Computed values

- (2×1) Ge(100) with one hydrogen atom chemisorbed on each atom of the surface dimers, etch step (*Ge)2(*GeH)Ge• + HCl(g) → (*Ge)2(*GeH)GeCl + H(g) (the dangling bond taking Cl from HCl), computational cell spanning 1.28 nm² in the surface plane: HSE06-D3(BJ)//r²SCAN+rVV10 with a CCSD(T) cluster correction (remark: this method missed its lab check on barriers; semilocal DFT tends to lower or remove radicals' barriers) barrier height ΔE‡ above the adsorbed pre-reaction complex 1.28 eV, transition-state energy minus the sum of the isolated reactant energies 1.08 eV, E(TS) − E(adsorbed products) 0.23 eV, overall energy barrier (largest increase from any state to a subsequent one, including desorption) 1.28 eV
- (2×1) Si(100) with one chlorine atom chemisorbed on each atom of the surface dimers, etch step Cl2(g) → Cl (held as an anion, near the surface but with no covalent bond to it) + Cl (on the site's neighbour Si and the site's own Si), with the surface's Si-Si (the named bond) parted (the first reaction of Cl2 near the Si-Si back bond of (*Ge)(*Si)SiCl2; once the site has reacted with 1 Cl2; Ge in place of one of the site's Si neighbours), computational cell spanning 1.18 nm² in the surface plane: HSE06-D3(BJ)//r²SCAN+rVV10 (remark: r2SCAN+rVV10 missed its lab check on barriers; another bond may react more easily; includes the strain of a crowded layer) barrier height ΔE‡ above the adsorbed pre-reaction complex 0.96 eV, transition-state energy minus the sum of the isolated reactant energies 0.75 eV, reverse activation barrier 0.27 eV, overall energy barrier (largest rise from any state to a later one) 0.96 eV
- β-Si3N4(10-10) with 4.5 NH2 and 4.5 NH per nm², etch step (*N)3SiF + HCl(g) → (*N)2SiClF + *NH (HCl breaking the Si-N back bond), 1.32 nm² cell: HSE06-D3(BJ)//r²SCAN+rVV10 with a CCSD(T) cluster correction (remark: r2SCAN+rVV10 missed its lab check on barriers; a higher saddle may lie on the way; a proton is already shared or passed in the adsorbed state) barrier height ΔE‡ above the adsorbed pre-reaction complex 2.29 eV
- α-quartz SiO2(10-10) with 7.6 vicinal silanols per nm², etch step (*O)Si(OH)3 + H2O(g) + H2O(g) → *OH + H2O(g) + Si(OH)4(g) (H2O breaking the last Si-O back bond, with a second H2O as the proton's relay; once the site has reacted with 2 H2O), 1.31 nm² cell: HSE06-D3(BJ)//r²SCAN+rVV10 with a ωB97M-V cluster correction (remark: r2SCAN+rVV10 missed its lab check on barriers; a higher saddle may lie on the way; other bonds change too) barrier height ΔE‡ above the adsorbed pre-reaction complex 1.63 eV, transition-state energy minus the sum of the isolated reactant energies 0.34 eV, E(TS) − E(adsorbed products) 1.10 eV